1. NaPdH3 [Pm-3m]: r²SCAN R at λ = 450 nm 77 %, R at λ = 550 nm 73 %, R at λ = 633 nm 58 %, R at λ = 650 nm 56 %
2. Cu$_{2}$SeBr$_{3}$ [C2/m]: r²SCAN+rVV10 volume magnetization μ$_{0M}$ 0.041 T, spin polarisation at the Fermi level -61 %
3. Co$_{3}$NiRh$_{4}$ [I4/mmm]: r²SCAN total magnetic moment per atom 1.4 μ_B/atom
4. MgRh$_{2}$Ga$_{2}$ [P4/mbm]: r²SCAN elastic shear modulus 57.7 GPa, Young's modulus of elasticity 154 GPa, ν 0.33, calculated density 8.18 g cm⁻³, incompressibility K 155 GPa, elastic anisotropy (universal index) 0.44